First-principles data

| crystal | case | method | remark | Ni solute magnetic moment [Bohr magnetons] |
|---|---|---|---|---|
| substitutional Ni on the Al site at the Σ5(310)[001] symmetric tilt grain boundary of CsCl-type RuAl | 1.18 solute atoms per nm² | DFT (PBEsol) | the functionals differ on the solute's moment | 0.00 |
| Ni at the Σ5 (310)[001] symmetric tilt grain boundary in fcc Rh | substituting for Rh, 1.09 solute atoms per nm² | r2SCAN meta-GGA | the functionals differ on the solute's moment | 0.68 |